Simulation summary

indium gallium aluminum phosphide (In4GaAlP6) (Cm, monoclinic) was studied in DFT-r2SCAN, where its density equals 4.310 g/cm³, its mean distance to the nearest neighbour equals 2.468 Å, its lattice constant a equals 17.79 Å, its lattice constant b equals 4.063 Å, its lattice constant c equals 8.125 Å and its β of the conventional cell equals 103.2 °.

LiLa2AuO2Se2 (P-4m2) was studied in DFT-PBEsol, where its elastic constant C13 equals 52.54 GPa, its elastic constant C33 equals 88.69 GPa, its elastic constant C44 equals 28.34 GPa, its Poisson's ratio (Hill average) equals 0.301, its longitudinal speed of sound in a polycrystal equals 4.021 km/s and its transverse speed of sound in a polycrystal equals 2.145 km/s.

HfTiIr4Zn2 intermetallic (I-4m2, tetragonal) (biaxially strained by -1.6% in the (001) plane) was studied in GAM, where its calculated band gap equals 0.0 eV.

Mg3Be2Se4Te (R3m) was studied in HISS, where its volume equals 24 Å³ per atom.

Within HSEsol, Fr3HF2 (P-3m1) (remark: without LO-TO splitting) is found to have a highest zone-center phonon of 684 cm⁻¹.

Within optPBE-vdW, ZrSnSSe3 (Cm, monoclinic) is found to have a density of states within about 0.2 eV of the Fermi level of 0.228 states/eV per atom.

1T-NbS2 was studied in DFT (LDA), where its density of states within about 0.2 eV of the Fermi level equals 0.611 states/eV per atom and its mean Fermi velocity equals 4.417 10⁵ m/s.

Within DFT-PBEsol, Cd3SnSe2Te2 (R3m, rhombohedral) (fixed Pb3SnSe2Te2 cell) is found to have a calculated band gap of 0.0 eV.

zinc gallium tin oxide (ZnGa2SnO6) (R3, rhombohedral) was studied in DD-r2SCANH, where its calculated band gap equals 4.6 eV.

LaAu4Zn3 intermetallic (P4/mmm, tetragonal) was studied in DFT-PBEsol, where its volume equals 19 Å³ per atom.

ordered Nb0.75Ta0.25Ru (P4/mmm, tetragonal) was studied in DFT-PBEsol, where its elastic constant C33 equals 363.7 GPa, its elastic constant C44 equals 64.91 GPa, its Poisson's ratio (Hill average) equals 0.355, its longitudinal speed of sound in a polycrystal equals 5.556 km/s, its transverse speed of sound in a polycrystal equals 2.637 km/s and its elastic Debye temperature equals 353.8 K.

Within DFT-r2SCAN, Pb2HgSe2Cl2 (C2/m) is found to have a density of 6.277 g/cm³, a mean distance to the nearest neighbour of 2.752 Å, a lattice constant a of 14.74 Å, a lattice constant b of 4.335 Å, a lattice constant c of 8.514 Å and a β of the conventional cell of 124.9 °.